Simulation summary

When monoclinic Cs₃PSeS₂ in No. 8 is calculated with PBEsol+D3(BJ) (remark: doubtful: it includes the strain energy of another functional's geometry), the ΔE_mix vs. R3m Cs₃PS₃ and R3m Cs₃PSe₃ is 5.956 meV atom⁻¹.
We ran rSCAN on Cs3PSe2S in Cm (remark: doubtful: it includes the strain energy of another functional's geometry) and found that its ΔE_mix vs. R3m Cs₃PS₃ and R3m Cs₃PSe₃ is 1.760 meV atom⁻¹.